double perovskite WMgGdNaO6 was studied in r²SCAN, where its per-atom electron population of the occupied Gd(5d) states equals 1.2, its gadolinium 5d band centre (filled states only, valence band top at zero) equals -2.45 eV, its per-atom electron population of the occupied Gd(4f) states equals 7.1, its gadolinium 4f band centre (filled states only, valence band top at zero) equals -2.02 eV, its per-atom electron population of the occupied W(5d) states equals 3.0 and its tungsten 5d band centre (filled states only, valence band top at zero) equals -4.13 eV.
Within r²SCAN, Rh3Ce7 (P6_3mc) is found to have a mean Bader charge on cerium atoms of 0.77 e and a mean Bader charge on rhodium atoms of -1.80 e.
Pd9Fe2V (P4/mmm) was studied in r²SCAN (remark: metallic, and in good metals electrons carry most of the heat), where its Pugh's ductility index (B/G) equals 2.46, its longitudinal wave velocity equals 5.19 km/s, its transverse acoustic velocity equals 2.66 km/s, its Debye sound velocity vD equals 2.98 km/s, its θ_Debye equals 365 K and its glass limit of κ_lat equals 0.99 W/(m K).
Within r2SCAN+rVV10, CaSeO3 (P21/c) is found to have a band-gap shift per unit pressure of -27.2 meV/GPa, a theoretical hydrostatic deformation potential of the gap (dE_g/dlnV) of 0.63 eV, a theoretical derivative of the smallest direct gap with respect to ln V of 1.35 eV and a bulk modulus (K) of 23.1 GPa.
YbBi2O4I (P4/mmm) was studied in r2SCAN shifted to the HSE06 gap, where its refractive index at 589 nm (E ⊥ c) equals 2.42 and its refractive index at 589 nm for light polarized along c equals 2.34.
Pt3Mg2Sc2 (R-3m) was studied in r²SCAN, where its heat of formation equals -1.1 eV/atom.
Within r²SCAN, SrScAu2 (Fm-3m) (remark: elastically unstable) is found to have a mass density of 9.46 g cm⁻³.
Within r²SCAN, VGeSb (P4/nmm) is found to have an intensity reflection coefficient at 450 nm of 55 %, an intensity reflection coefficient at 550 nm of 54 %, an intensity reflection coefficient at 633 nm of 53 % and an intensity reflection coefficient at 650 nm of 53 %.
NaCd2GaS4 (I-42m) was studied in HSE, where its theoretical smallest direct gap equals 2.77 eV and its theoretical Eg^SOC equals 2.77 eV.
PdTl2F6 (P-3m1) was studied in r²SCAN, where its hole effective mass in the ab plane equals 1.9 m0 and its effective hole mass along the crystallographic c axis equals 2.5 m0.
Within r2SCAN+rVV10, TcTl2Cl6 (Fm-3m) is found to have a convex hull distance ΔE_hull of 0.0 meV atom⁻¹, an E_coh of 3.37 eV/atom, a mass density of 5.19 g cm⁻³ and a DFT+SOC formation energy of -1.193 eV/atom.
Within r²SCAN, WHf2B6 (P6/mmm) is found to have an average volume per atom of 9 A^3/atom.